{"formula": "InAl₇N₂P₆", "sg": "Pmm2", "xc": "GGA-PBEsol", "ΔHf [eV/atom]": -0.50}
{"formula": "InHfZr₂N₄", "sg": "P2/m", "xc": "HSE06 hybrid DFT", "ΔHf [eV/atom]": -1.15}
{"formula": "HfZrSeTe₅", "sg": "Pm", "xc": "r2SCAN+D3(BJ)", "ΔHf [eV/atom]": -0.84}
{"formula": "Li₃LuBi₂", "sg": "P3̄m1", "xc": "GGA-PBEsol", "ΔHf [eV/atom]": -0.65}
{"formula": "Sr2Mg2ZnHg3Si4", "sg": "P1", "xc": "BEEF-vdW", "remark": "doubtful: it includes the strain energy of another functional's geometry", "ΔHf [eV/atom]": -0.03}
{"formula": "AgSc2CSn", "sg": "P4/mmm", "xc": "GGA-PBEsol", "ΔHf [eV/atom]": -0.39}
{"formula": "In₅AgCu", "sg": "I4mm", "xc": "GGA-PBEsol", "ΔHf [eV/atom]": 0.04}
{"formula": "In3Ga2As3Sb2", "sg": "I-4m2", "xc": "r2SCAN+D3(BJ)", "remark": "doubtful: it includes the strain energy of another functional's geometry", "ΔHf [eV/atom]": -0.28}
{"formula": "Ti₄Ru", "sg": "R3̄m", "xc": "BEEF-vdW", "ΔHf [eV/atom]": -0.32}
{"formula": "Mo₃NbCN₂", "sg": "Imm2", "xc": "MS-B86bl", "remark": "doubtful: it includes the strain energy of another functional's geometry", "ΔHf [eV/atom]": -0.26}
{"formula": "Nb₆MgPd₃", "sg": "Amm2", "xc": "GGA-PBEsol", "ΔHf [eV/atom]": -0.20}
{"formula": "WMo₂CrC₄", "sg": "Cm", "xc": "MACE-MPA-0 (machine-learned potential)", "ΔHf [eV/atom]": -0.05}